Calculated properties

We ran SOGGA on a neutral O monovacancy (V$_{\mathrm{O}}$) (6-fold site) in LaCuO$_{3}$ (space group #74) (40-atom supercell) and found that its density of states within about 0.4 eV of the Fermi level is 0.286 states/eV per atom.
When the (100) surface of Mg$_{3}$Ru (space group #139) (d$_{slab}$ = 8.2 Å) is calculated with GGA-PBEsol, the work function is 3.58 eV.
We ran r²SCAN on a neutral Co antisite on the Mo site (Co$_{\mathrm{Mo}}$) (next to 2 Co, 8 Mo and 2 Pt) in Mo$_{6}$CoPt (space group #123) (32-atom supercell) and found that its density of states within about 0.4 eV of the Fermi level is 0.959 states/eV per atom.
We ran r²SCAN on the (100) surface of Hg$_{3}$STe$_{2}$ (space group #44) (d$_{slab}$ = 6.7 Å) and found that its ionization potential is 5.30 eV.
We ran HSE on a (11-20)-cut slab of NbInS$_{2}$ (film thickness ~8 Å) and found that its density of states within about 0.2 eV of the Fermi level is 0.269 states/eV per atom.
When the (101) surface of BaMgAu (space group P4/nmm) (11.9 Å film) is calculated with HSEsol, the calculated band gap is 0.00 eV.
When Zr2Rh25 (space group Immm) (close pair) is calculated with HSE, the density of states within about 0.4 eV of the Fermi level is 0.847 states/eV per atom.
When S on the Sb site (S$_{\mathrm{Sb}}$) (site 2 of 2) in ordered GaP$_{0.5}$Sb$_{0.5}$ (space group #156) (1 out of 8) is calculated with rev-vdW-DF2 (remark: doubtful: it includes the strain energy of another functional's geometry), the substitution energy is -0.63 eV.
When the (11-20) surface of CoAuIn$_{3}$ (space group #156) (d$_{slab}$ = 4.5 Å) is calculated with HISS (remark: doubtful: it includes the strain energy of another functional's geometry), the surface energy is 0.95 J/m².
We ran r²SCAN on GaAl$_{4}$P$_{2}$As$_{3}$ (space group #160) and found that its hole mass (harmonic mean over directions) is 0.268 m_e.
We ran r²SCAN on a neutral Pt vacancy in Ru2PtGa3 (space group P4/mmm) (24-atom cell, from the pure elements) and found that its defect formation energy is 1.17 eV.
When a nanosheet of KSnFI$_{2}$ (space group #11) (2L) is calculated with r²SCAN+rVV10, the hole mass (harmonic mean over directions) is 0.812 m_e.
We ran r²SCAN on the (10-11) surface of Co$_{3}$Cu$_{2}$ (space group #166) (d$_{slab}$ = 8.5 Å) and found that its calculated band gap is 0.00 eV.
When Ge substituting for C in Hf4SiC2 (space group P21/m) (1 in 8) is calculated with HSE, the density of states within about 0.4 eV of the Fermi level is 0.318 states/eV per atom.
When a neutral Sn antisite on the Zn site (Sn$_{\mathrm{Zn}}$) in Ca$_{2}$ZnSn (space group #123) (32-atom supercell, referenced to the pure elements) is calculated with vdW-DF2 (remark: doubtful: it includes the strain energy of another functional's geometry), the defect formation energy is 0.18 eV.
When Si on the Ge site (Si$_{\mathrm{Ge}}$) (site 2 of 4) in Y$_{3}$Mn$_{2}$Ge$_{7}$ (space group #65) (14.3% Si doping) is calculated with r²SCAN, the density of states within about 0.4 eV of the Fermi level is 0.538 states/eV per atom.
We ran HSE06+D3(BJ) on a neutral Au antisite on the Ga site (Au$_{\mathrm{Ga}}$) (next to 1 Au and 4 Te) in AuGaTe$_{2}$ (space group #1) (32-atom supercell, referenced to the pure elements) (remark: doubtful: it includes the strain energy of another functional's geometry) and found that its defect formation energy is 1.82 eV.
When the (110) surface of Ti4NbCN4 (space group I4/mmm) (8.5 Å film) is calculated with HSE (remark: doubtful: it includes the strain energy of another functional's geometry), the surface energy is 1.40 J/m².
We ran MS0 on Zr substituting for La (9-fold site) in La8As5P (space group I-4) (1 in 16) and found that its density of states within about 0.4 eV of the Fermi level is 0.778 states/eV per atom.
When the (010) surface of Ti$_{3}$C$_{2}$N (space group #71) (d$_{slab}$ = 8.5 Å) is calculated with r²SCAN, the surface energy is 1.62 J/m².
We ran r²SCAN on Fe on the Mn site (Fe$_{\mathrm{Mn}}$) in Mn$_{2}$CoNi$_{9}$ (space group #123) (1 out of 8) and found that its lattice constant a is 3.521 Å, its lattice constant c is 10.62 Å, its mean distance from the doped site to its 12 nearest neighbours is 2.487 Å and its change in volume per atom is -0.164 %.
When a neutral Ir antisite on the Ni site (Ir$_{\mathrm{Ni}}$) (next to 1 Ir and 11 Ni) in IrNi$_{8}$ (space group #139) (supercell of 27 atoms, under nickel-rich conditions) is calculated with PET-OMat-S (machine-learned potential), the defect formation energy is -0.01 eV.
When Ga$_{12}$Al$_{9}$Ge$_{2}$P$_{19}$ (space group #1) (middle dopant–dopant configuration) is calculated with HSE, the calculated widest gap near the Fermi level is 1.700 eV and the calculated gap between filled and empty levels is 0.000 eV.
We ran HSE03 on the (100) surface of In5PAs2Sb2 (space group I-4m2) (6.6 Å film) and found that its calculated smallest direct gap is 0.970 eV.
When the (11-20) surface of IrCu$_{3}$Al$_{6}$ (space group #156) (d$_{slab}$ = 8.3 Å) is calculated with r²SCAN+SOC, the work function is 4.72 eV.
When W substituting for V in Bi4V2O11 (space group P-1) (1 in 4) is calculated with GGA-PBEsol, the calculated widest gap near the Fermi level is 2.108 eV and the calculated gap between filled and empty levels is 0.000 eV.
We ran MS0 on the (100) surface of CuSn$_{4}$ (space group #125) (d$_{slab}$ = 12.6 Å) (remark: doubtful: the cells may differ in a second way, such as a distortion that only some of them made, so their differences needn't come from the stated change) and found that its density of states within about 0.2 eV of the Fermi level is 0.413 states/eV per atom.
When Al on the Fe site (Al$_{\mathrm{Fe}}$) in Ba$_{2}$FeWO$_{6}$ double perovskite (space group #225) (1 out of 4) is calculated with r²SCAN, the density of states within about 0.4 eV of the Fermi level is 0.129 states/eV per atom, the spin polarisation near the Fermi level is -96.96 %, the net spin moment of the cell is 11 μB and the largest spin moment on one atom is 3.626 μB.
We ran HSE on the (010) surface of Sr$_{2}$Pt$_{2}$In (space group #15) (d$_{slab}$ = 5.9 Å) (remark: doubtful: it includes the strain energy of another functional's geometry) and found that its surface energy is 0.91 J/m².
When a neutral O interstitial in Sc2Se (space group P-3m1) (27-atom cell, from the pure elements) is calculated with MACE-MPA-0 (machine-learned potential), the defect formation energy is -5.35 eV.
We ran LDA on P on the O site (P$_{\mathrm{O}}$) (3-fold site) in Bi$_{12}$SnO$_{20}$ (space group #197) (1 out of 20) and found that its net spin moment of the cell is 0.999 μB and its largest spin moment on one atom is 0.299 μB.
When HfZrNb$_{2}$N$_{4}$ (space group #12) is calculated with PET-OMat-S (machine-learned potential), the energy of formation is -1.41 eV per atom.